{"compound": "V_O near the SiO2/relaxed Si0.5Ge0.5(001) interface", "system": "0.1 Å into the Si0.5Ge0.5 from interface 1, total charge 0, reaction: Si-Si + H2 → Si-H + H-Si", "method": "HISS + transition-state theory with a kT/h prefactor", "remark": "one path at one site in one model; not checked against measurements", "log10 of the reverse-reaction rate per second with zero-point vibrational energy correction, 125 °C": -11.0, "log10 of the reverse-reaction rate per second with zero-point vibrational energy correction, 400 °C": -1.0}
{"compound": "regular Si-O bond near the HfO2/Si(001) interface", "system": "0.1 Å into the Si from interface 2, the lower (001) face of Si against HfO2, total charge 0, reaction: Si-O + H2 → Si-H + H-O", "method": "r2SCAN+rVV10 + transition-state theory with a kT/h prefactor", "remark": "one path at one site in one model; the products have a lower arrangement; not checked against measurements", "log10 of the reverse-reaction rate per second with zero-point vibrational energy correction, 125 °C": 6.0, "log10 of the reverse-reaction rate per second with zero-point vibrational energy correction, 400 °C": 9.0}
{"compound": "threefold-coordinated Si atom with one dangling bond and three Si neighbours, near the interface between SiO2 and Si(001)", "system": "0.7 Å into the Si from interface 2, total charge +1, reaction: Si-H → bare Si + H in a nearby bond", "method": "HISS + transition-state theory with a kT/h prefactor", "remark": "one path at one site in one model; the products have a lower arrangement; the same calculation in HSE06 missed its lab check", "log10 of the reverse-reaction rate per second with zero-point vibrational energy correction, 125 °C": 8.1, "log10 of the reverse-reaction rate per second with zero-point vibrational energy correction, 400 °C": 10.3}
{"compound": "a regular Si-O bond near the interface of HfO2/nitrided SiO2 on Si(001)", "system": "1.4 Å into the amorphous SiO2 from interface 2, the first interface of SiO2 with HfO2, total charge 0, reaction: Si-O + H2O → Si-OH + H-O", "method": "r2SCAN + transition-state theory with a kT/h prefactor", "remark": "one path at one site in one model; not checked against measurements", "log10 of the reverse-reaction rate per second with zero-point vibrational energy correction, 125 °C": 7.3, "log10 of the reverse-reaction rate per second with zero-point vibrational energy correction, 400 °C": 9.8}